Relaxed structures from a DFT study of Cd on Si's site at the 30° Shockley partial in Si (Fd-3m)

They can include metastable forms and reference structures, such as a clean host or a free molecule. Learned potentials proposed many of the starting structures, and made any amorphous part.

The defect in the perfect supercell (CdSi575, charge -1, net moment 1 μB), relaxed in r2SCAN:
576
Lattice="20.0042 -18.8602 0 20.0042 18.8602 0 0 0 15.3993" pbc="T T T"
Si 20.004 -16.502 0
Si 22.225 -15.718 0.001
Si 15.558 -13.357 0
Si 22.224 -13.36 0.001
Si 17.781 -12.571 0
Si 24.445 -12.576 0.001
Si 11.113 -10.215 0
Si 17.781 -10.215 0
Si 24.447 -10.218 0.001
Si 13.335 -9.429 0
Si 20.003 -9.43 -0.001
Si 13.335 -7.072 0
Si 20.001 -7.073 -0.001
Si 26.653 -7.072 0.01
Si 8.891 -6.286 0
Si 15.557 -6.287 0
Si 22.223 -6.288 -0.002
Si 8.891 -3.928 0
Si 15.559 -3.929 0
Si 22.228 -3.93 -0.001
Si 4.445 -3.143 0.001
Si 11.114 -3.143 0
Si 17.782 -3.145 0
Si 4.445 -0.786 0
Si 11.114 -0.786 0.001
Si 17.783 -0.788 0.001
Si 31.111 -0.773 0.007
Si 37.787 -0.785 -0.002
Si 0 -0.001 0.001
Si 6.668 -0.001 0.001
Si 13.336 0 0.001
Si 20.006 -0.001 0
Si 6.667 2.356 0.001
Si 13.336 2.357 0.002
Si 20.005 2.357 0.002
Si 33.34 2.359 -0.001
Si 8.891 3.143 0.002
Si 15.561 3.14 0.003
Si 22.227 3.143 0
Si 35.563 3.147 -0.001
Si 8.89 5.499 0
Si 15.56 5.495 0.007
Si 22.227 5.501 0.002
Si 28.893 5.504 -0.001
Si 11.113 6.295 0.003
Si 17.781 6.286 0.005
Si 24.449 6.287 0.001
Si 31.117 6.288 -0.001
Si 17.781 8.644 0.008
Si 24.449 8.645 0.002
Si 13.361 9.397 0.048
Si 20.004 9.43 0.005
Si 26.671 9.432 0.001
Si 20.009 11.788 0.006
Si 26.673 11.789 0.001
Si 15.599 12.561 0.046
Si 22.23 12.573 0.002
Si 22.227 14.931 0.001
Si 17.773 15.714 0.001
Si 13.442 11.713 0.086
Si 18.891 -15.717 1.925
Si 18.89 -13.36 1.925
Si 25.562 -13.359 1.924
Si 14.446 -12.571 1.925
Si 21.112 -12.575 1.925
Si 14.446 -10.214 1.925
Si 21.113 -10.217 1.925
Si 27.785 -10.215 1.921
Si 10.001 -9.429 1.924
Si 16.669 -9.429 1.925
Si 23.334 -9.432 1.925
Si 10.002 -7.072 1.924
Si 16.668 -7.072 1.925
Si 23.323 -7.074 1.929
Si 30.019 -7.073 1.897
Si 12.224 -6.286 1.924
Si 18.89 -6.288 1.924
Si 25.541 -6.291 1.927
Si 32.255 -6.306 1.919
Si 5.557 -3.928 1.926
Si 12.225 -3.929 1.925
Si 18.894 -3.931 1.924
Si 25.566 -3.932 1.919
Si 32.233 -3.942 1.895
Si 27.795 -3.153 1.906
Si 7.779 -3.143 1.926
Si 14.447 -3.143 1.925
Si 21.116 -3.145 1.923
Si 34.452 -3.147 1.918
Si 1.114 -0.785 1.926
Si 7.78 -0.787 1.926
Si 14.448 -0.786 1.926
Si 21.117 -0.787 1.924
Si 27.787 -0.791 1.919
Si 34.45 -0.788 1.92
Si 3.336 0.001 1.926
Si 10.002 -0.001 1.926
Si 16.671 -0.002 1.926
Si 23.34 -0.001 1.923
Si 30.003 0.017 1.925
Si 36.673 -0.001 1.923
Si 3.335 2.358 1.925
Si 10.002 2.355 1.926
Si 16.671 2.354 1.928
Si 23.339 2.356 1.924
Si 30.002 2.37 1.928
Si 36.673 2.356 1.924
Si 5.557 3.144 1.925
Si 12.224 3.142 1.927
Si 18.893 3.143 1.927
Si 25.561 3.143 1.923
Si 32.228 3.147 1.923
Si 12.226 5.498 1.927
Si 18.893 5.5 1.929
Si 25.561 5.5 1.925
Si 32.228 5.503 1.924
Si 7.78 6.288 1.924
Si 14.46 6.255 1.95
Si 21.115 6.287 1.928
Si 27.782 6.289 1.924
Si 21.116 8.644 1.929
Si 27.782 8.646 1.925
Si 10.005 9.431 1.92
Si 16.672 9.428 1.936
Si 23.338 9.43 1.927
Si 23.341 11.788 1.928
Si 18.927 12.572 1.949
Si 25.562 12.575 1.926
Si 18.895 14.931 1.925
Si 21.116 15.718 1.927
Si 14.461 8.599 1.952
Si 16.717 11.79 1.95
Si 20.004 -16.503 3.849
Si 22.226 -15.717 3.85
Si 15.556 -13.36 3.849
Si 22.227 -13.359 3.849
Si 17.779 -12.574 3.85
Si 24.449 -12.573 3.849
Si 11.112 -10.214 3.85
Si 17.779 -10.217 3.85
Si 24.45 -10.215 3.848
Si 13.334 -9.429 3.849
Si 20.001 -9.431 3.85
Si 26.673 -9.43 3.846
Si 13.333 -7.072 3.849
Si 26.675 -7.072 3.841
Si 8.892 -6.286 3.849
Si 15.554 -6.286 3.848
Si 28.904 -6.292 3.829
Si 15.558 -3.929 3.85
Si 22.229 -3.93 3.847
Si 28.9 -3.933 3.837
Si 35.562 -3.931 3.846
Si 31.125 -3.152 3.827
Si 17.782 -3.145 3.849
Si 24.453 -3.145 3.844
Si 17.783 -0.789 3.85
Si 24.451 -0.787 3.847
Si 31.117 -0.79 3.84
Si 37.785 -0.787 3.848
Si -0.001 -0.001 3.85
Si 20.005 -0.001 3.849
Si 26.675 -0.004 3.844
Si 33.34 -0.002 3.845
Si 26.672 2.355 3.847
Si 33.338 2.356 3.847
Si 22.227 3.143 3.849
Si 35.561 3.142 3.848
Si 8.892 5.502 3.85
Si 24.449 6.287 3.85
Si 31.116 6.289 3.849
Si 11.114 8.646 3.848
Si 26.671 9.434 3.849
Si 26.675 11.79 3.849
Si 17.781 15.715 3.85
Si 19.996 -7.074 3.851
Si 22.217 -6.288 3.851
Si 8.892 -3.929 3.85
Si 4.447 -3.142 3.851
Si 11.114 -3.143 3.85
Si 4.447 -0.785 3.851
Si 11.114 -0.787 3.851
Si 6.67 0.001 3.851
Si 13.337 -0.001 3.851
Si 6.669 2.359 3.85
Si 13.337 2.356 3.852
Si 20.005 2.356 3.851
Si 8.892 3.145 3.851
Si 15.565 3.128 3.862
Si 28.892 3.152 3.85
Si 15.567 5.479 3.869
Si 22.227 5.5 3.851
Si 28.892 5.508 3.851
Si 11.115 6.288 3.851
Si 17.784 6.284 3.858
Si 17.784 8.642 3.858
Si 24.45 8.644 3.851
Si 13.339 9.428 3.855
Si 20.008 9.429 3.857
Si 13.333 11.789 3.86
Si 20.028 11.787 3.868
Si 15.562 12.571 3.854
Si 22.244 12.574 3.861
Si 22.23 14.932 3.852
Si 18.891 -15.717 5.774
Si 18.891 -13.36 5.774
Si 25.562 -13.358 5.774
Si 14.445 -12.574 5.773
Si 21.114 -12.574 5.774
Si 14.445 -10.216 5.774
Si 21.114 -10.216 5.774
Si 27.784 -10.214 5.773
Si 10.001 -9.428 5.774
Si 16.666 -9.43 5.774
Si 23.337 -9.43 5.773
Si 10.002 -7.071 5.775
Si 16.662 -7.073 5.773
Si 23.337 -7.073 5.771
Si 30.004 -7.071 5.767
Si 12.224 -6.286 5.775
Si 18.881 -6.288 5.772
Si 25.563 -6.289 5.767
Si 32.229 -6.287 5.778
Si 5.56 -3.928 5.776
Si 12.225 -3.929 5.775
Si 18.892 -3.931 5.773
Si 25.564 -3.93 5.77
Si 32.226 -3.928 5.765
Si 7.781 -3.142 5.775
Si 14.447 -3.144 5.775
Si 21.115 -3.144 5.772
Si 27.789 -3.148 5.766
Si 34.451 -3.145 5.772
Si 1.112 -0.786 5.775
Si 7.781 -0.785 5.775
Si 14.448 -0.788 5.776
Si 21.115 -0.787 5.774
Si 27.785 -0.789 5.769
Si 34.449 -0.787 5.772
Si 3.334 0.001 5.775
Si 10.004 0.001 5.775
Si 16.674 -0.01 5.778
Si 23.338 0 5.771
Si 30.008 -0.002 5.766
Si 36.673 -0.001 5.773
Si 16.676 2.343 5.782
Si 3.334 2.358 5.775
Si 10.003 2.358 5.776
Si 23.338 2.357 5.774
Si 30.004 2.358 5.77
Si 36.673 2.357 5.774
Si 5.557 3.144 5.775
Si 12.226 3.144 5.777
Si 18.895 3.14 5.778
Si 25.56 3.143 5.772
Si 32.227 3.144 5.772
Si 12.225 5.501 5.777
Si 18.896 5.499 5.781
Si 25.56 5.501 5.774
Si 32.227 5.501 5.773
Si 7.78 6.288 5.775
Si 14.449 6.285 5.782
Si 21.118 6.285 5.779
Si 27.779 6.297 5.772
Si 14.444 8.645 5.785
Si 21.118 8.642 5.78
Si 27.781 8.652 5.774
Si 10.004 9.431 5.773
Si 16.668 9.431 5.782
Si 23.341 9.43 5.778
Si 16.669 11.79 5.783
Si 23.354 11.788 5.781
Si 18.895 12.574 5.781
Si 25.572 12.575 5.778
Si 18.893 14.932 5.776
Si 21.116 15.717 5.776
Si 20.004 -16.503 7.699
Si 22.226 -15.717 7.699
Si 15.556 -13.36 7.698
Si 22.226 -13.359 7.699
Si 17.779 -12.574 7.698
Si 24.449 -12.573 7.699
Si 11.112 -10.214 7.699
Si 17.779 -10.217 7.698
Si 24.448 -10.215 7.698
Si 13.335 -9.429 7.699
Si 20 -9.431 7.697
Si 26.671 -9.429 7.699
Si 13.334 -7.072 7.7
Si 19.992 -7.074 7.692
Si 26.667 -7.071 7.696
Si 8.894 -6.285 7.702
Si 15.556 -6.287 7.7
Si 22.21 -6.287 7.688
Si 28.895 -6.289 7.697
Si 8.892 -3.929 7.7
Si 15.559 -3.93 7.7
Si 22.226 -3.93 7.696
Si 28.895 -3.93 7.697
Si 35.561 -3.926 7.701
Si 4.447 -3.142 7.7
Si 11.114 -3.143 7.7
Si 17.783 -3.147 7.701
Si 24.451 -3.144 7.695
Si 31.119 -3.143 7.694
Si 4.447 -0.785 7.699
Si 11.115 -0.786 7.7
Si 17.784 -0.792 7.703
Si 24.449 -0.786 7.695
Si 31.114 -0.782 7.694
Si 37.785 -0.786 7.7
Si -0.001 0 7.699
Si 6.669 0.001 7.7
Si 13.337 -0.001 7.701
Si 20.006 -0.002 7.7
Si 26.672 -0.002 7.694
Si 33.339 0 7.697
Si 6.669 2.359 7.7
Si 13.337 2.356 7.702
Si 20.006 2.355 7.702
Si 26.672 2.357 7.696
Si 33.338 2.358 7.697
Si 8.892 3.145 7.7
Si 15.562 3.135 7.701
Si 22.228 3.142 7.701
Si 35.561 3.143 7.698
Si 28.889 3.158 7.687
Si 8.891 5.502 7.701
Si 15.562 5.491 7.701
Si 22.229 5.499 7.703
Si 28.89 5.512 7.692
Si 11.114 6.288 7.702
Si 17.782 6.286 7.704
Si 24.451 6.286 7.701
Si 31.116 6.29 7.697
Si 11.11 8.646 7.702
Si 17.779 8.646 7.707
Si 24.451 8.644 7.702
Si 13.333 9.433 7.713
Si 20.005 9.43 7.704
Si 26.672 9.433 7.701
Si 13.329 11.793 7.702
Si 20.016 11.788 7.699
Si 26.677 11.79 7.704
Si 15.556 12.576 7.712
Si 22.236 12.574 7.699
Si 22.23 14.932 7.7
Si 17.781 15.716 7.7
Si 18.891 -15.717 9.624
Si 18.89 -13.36 9.623
Si 25.56 -13.359 9.625
Si 14.446 -12.57 9.623
Si 21.112 -12.575 9.623
Si 14.447 -10.214 9.623
Si 21.112 -10.218 9.622
Si 27.78 -10.215 9.626
Si 10.002 -9.429 9.625
Si 16.669 -9.429 9.624
Si 23.332 -9.432 9.622
Si 10.004 -7.072 9.626
Si 16.668 -7.072 9.624
Si 23.312 -7.074 9.609
Si 29.991 -7.071 9.633
Si 12.225 -6.286 9.626
Si 18.891 -6.288 9.623
Si 25.524 -6.288 9.604
Si 32.214 -6.276 9.625
Si 5.557 -3.928 9.626
Si 12.225 -3.929 9.625
Si 18.894 -3.932 9.625
Si 25.56 -3.93 9.619
Si 32.223 -3.914 9.63
Si 7.78 -3.143 9.625
Si 14.448 -3.143 9.625
Si 21.116 -3.145 9.623
Si 27.788 -3.147 9.627
Si 34.451 -3.141 9.626
Si 1.113 -0.785 9.624
Si 7.78 -0.786 9.625
Si 14.448 -0.786 9.626
Si 21.117 -0.787 9.624
Si 27.783 -0.786 9.618
Si 34.449 -0.783 9.624
Si 3.335 0.001 9.624
Si 10.002 -0.001 9.625
Si 16.672 -0.003 9.626
Si 23.34 -0.002 9.623
Si 29.995 0.034 9.602
Si 36.673 0.001 9.624
Si 3.334 2.358 9.624
Si 10.002 2.355 9.625
Si 16.672 2.354 9.628
Si 23.34 2.356 9.625
Si 29.998 2.382 9.609
Si 36.673 2.358 9.623
Si 5.557 3.144 9.624
Si 12.225 3.142 9.626
Si 18.894 3.142 9.627
Si 25.562 3.143 9.623
Si 32.228 3.149 9.621
Si 12.223 5.499 9.628
Si 18.893 5.5 9.629
Si 25.561 5.5 9.625
Si 32.228 5.505 9.622
Si 7.779 6.288 9.626
Si 14.451 6.271 9.625
Si 21.116 6.286 9.627
Si 27.783 6.289 9.623
Si 14.448 8.626 9.63
Si 21.116 8.644 9.628
Si 27.783 8.646 9.625
Si 9.999 9.431 9.627
Si 16.666 9.432 9.635
Si 23.339 9.43 9.626
Si 16.692 11.793 9.625
Si 23.341 11.788 9.627
Si 18.911 12.575 9.623
Si 25.562 12.575 9.626
Si 18.896 14.934 9.626
Si 21.118 15.718 9.625
Si 13.42 11.734 11.426
Si 20.004 -16.501 11.549
Si 22.225 -15.718 11.549
Si 15.559 -13.355 11.547
Si 22.224 -13.36 11.548
Si 17.781 -12.571 11.549
Si 24.445 -12.576 11.549
Si 11.113 -10.215 11.549
Si 17.781 -10.214 11.548
Si 24.446 -10.218 11.546
Si 13.335 -9.429 11.549
Si 20.003 -9.43 11.549
Si 13.336 -7.072 11.55
Si 20.001 -7.073 11.549
Si 26.628 -7.07 11.518
Si 15.558 -6.287 11.549
Si 22.222 -6.288 11.547
Si 28.834 -6.3 11.539
Si 15.559 -3.929 11.55
Si 22.228 -3.93 11.547
Si 28.904 -3.936 11.548
Si 17.782 -3.145 11.549
Si 24.451 -3.145 11.546
Si 31.11 -3.082 11.536
Si 4.445 -0.787 11.55
Si 24.452 -0.788 11.547
Si 37.788 -0.782 11.55
Si 31.1 -0.745 11.517
Si 0.001 0.001 11.548
Si 6.668 -0.001 11.549
Si 20.006 -0.001 11.549
Si 26.675 -0.001 11.546
Si 33.339 0.007 11.549
Si 6.667 2.355 11.55
Si 26.673 2.357 11.547
Si 33.341 2.362 11.545
Si 8.89 3.141 11.549
Si 22.228 3.142 11.55
Si 28.894 3.148 11.546
Si 35.564 3.149 11.548
Si 28.893 5.504 11.549
Si 24.45 6.287 11.55
Si 31.117 6.288 11.549
Si 26.672 9.432 11.55
Si 17.78 15.718 11.549
Si 26.665 -9.431 11.55
Si 8.891 -6.286 11.55
Si 8.891 -3.928 11.55
Si 35.56 -3.916 11.556
Si 4.445 -3.143 11.55
Si 11.114 -3.143 11.55
Si 11.114 -0.786 11.55
Si 17.783 -0.788 11.55
Si 13.337 0.001 11.551
Si 13.336 2.358 11.552
Si 20.005 2.356 11.551
Si 15.56 3.14 11.553
Si 8.887 5.497 11.552
Si 15.559 5.496 11.556
Si 22.227 5.5 11.552
Si 11.111 6.289 11.552
Si 17.781 6.286 11.553
Si 11.098 8.646 11.56
Si 17.781 8.644 11.557
Si 24.45 8.644 11.551
Si 13.333 9.409 11.559
Si 20.004 9.43 11.553
Si 20.009 11.788 11.555
Si 26.673 11.789 11.551
Si 15.584 12.582 11.554
Si 22.23 12.573 11.552
Si 22.227 14.931 11.551
Si 29.873 -7.144 13.434
Si 32.255 -3.783 13.426
Si 18.903 -15.702 13.474
Si 25.542 -13.382 13.474
Si 18.898 -13.349 13.474
Si 14.446 -12.572 13.474
Si 21.119 -12.568 13.474
Si 27.756 -10.262 13.473
Si 14.447 -10.215 13.474
Si 21.118 -10.212 13.474
Si 29.952 -9.461 13.476
Si 10.001 -9.429 13.474
Si 16.669 -9.43 13.474
Si 23.339 -9.428 13.473
Si 10.002 -7.072 13.475
Si 16.669 -7.073 13.474
Si 23.336 -7.07 13.473
Si 12.224 -6.286 13.474
Si 18.89 -6.288 13.473
Si 25.557 -6.289 13.47
Cd 32.189 -6.262 13.531
Si 5.557 -3.928 13.475
Si 12.225 -3.929 13.475
Si 18.894 -3.93 13.474
Si 25.564 -3.931 13.47
Si 7.78 -3.143 13.475
Si 14.448 -3.143 13.475
Si 21.117 -3.145 13.473
Si 27.788 -3.147 13.468
Si 34.465 -3.085 13.473
Si 1.107 -0.79 13.474
Si 7.78 -0.785 13.475
Si 14.448 -0.786 13.475
Si 21.117 -0.787 13.474
Si 27.787 -0.788 13.47
Si 34.485 -0.747 13.472
Si 3.329 -0.007 13.475
Si 10.002 0.001 13.475
Si 16.672 -0.003 13.475
Si 23.34 -0.002 13.473
Si 30.008 0.005 13.469
Si 36.695 0.034 13.474
Si 3.325 2.347 13.474
Si 10.002 2.358 13.475
Si 16.672 2.354 13.477
Si 23.339 2.356 13.474
Si 30.004 2.36 13.472
Si 36.689 2.381 13.473
Si 5.545 3.127 13.475
Si 12.225 3.146 13.476
Si 18.894 3.142 13.476
Si 25.562 3.143 13.473
Si 32.228 3.144 13.472
Si 12.224 5.504 13.478
Si 18.892 5.5 13.478
Si 25.561 5.501 13.475
Si 32.228 5.501 13.473
Si 7.753 6.254 13.475
Si 14.449 6.286 13.48
Si 21.115 6.287 13.477
Si 27.782 6.29 13.474
Si 14.448 8.642 13.494
Si 21.115 8.644 13.478
Si 27.783 8.647 13.475
Si 16.67 9.43 13.481
Si 23.338 9.43 13.476
Si 16.672 11.787 13.493
Si 23.341 11.788 13.477
Si 18.893 12.571 13.479
Si 25.563 12.575 13.475
Si 18.889 14.929 13.477
Si 21.111 15.713 13.476
Si 26.667 -9.433 15.396
Si 28.871 -6.308 15.376
Si 28.913 -3.945 15.38
Si 35.556 -3.936 15.392
Si 24.452 -3.146 15.395
Si 31.13 -3.121 15.372
Si 24.452 -0.788 15.397
Si 26.675 -0.002 15.395
Si 33.341 0.004 15.394
Si 26.673 2.356 15.398
Si 28.894 3.148 15.397
Si 11.116 8.653 15.392
